1. Ta2VC3 (Immm), +1.5% biaxial strain in the (100) plane: RPBE D(E) averaged from about 0.2 eV below to about 0.2 eV above EF 0.426 states/eV per atom
2. 2H-vanadium(IV) selenide: PBE+D3(BJ) D(E) averaged from about 0.2 eV below to about 0.2 eV above EF 0.386 states/eV per atom, spin polarization near EF -31.95 %, maximum local spin moment 0.831 μB, directionally averaged bare plasma frequency 1.883 eV, free-carrier plasma energy in the ab plane 1.968 eV, unscreened plasma frequency along c 1.698 eV